Within a learned potential, quasi-harmonic to first order, on a structure that the potential relaxed and DFT didn't, SrOs4As12 [Im-3] is found to have a mean linear thermal expansion at 300 K by a learned potential of 7.4 10⁻⁶/K, a mean linear thermal expansion from 300 to 1000 K by a learned potential of 7.8 10⁻⁶/K, a mean Grüneisen parameter at 300 K by a learned potential of 1.50, a thermal pressure coefficient at 300 K by a learned potential of 3.17 MPa/K, a thermal expansion along a at 300 K by a learned potential of 7.4 10⁻⁶/K and a thermal expansion along b at 300 K by a learned potential of 7.4 10⁻⁶/K.
Ta3Sb2 [R-3m] was studied in PET-OMAD, quasi-harmonic to first order (on a structure that the potential relaxed and DFT didn't), where its mean linear thermal expansion at 300 K by a learned potential equals 7.5 10⁻⁶/K, its mean linear thermal expansion from 300 to 1000 K by a learned potential equals 7.7 10⁻⁶/K, its mean Grüneisen parameter at 300 K by a learned potential equals 1.50, its thermal expansion along a at 300 K by a learned potential equals 8.3 10⁻⁶/K, its thermal expansion along b at 300 K by a learned potential equals 8.3 10⁻⁶/K and its thermal expansion along c at 300 K by a learned potential equals 6.0 10⁻⁶/K.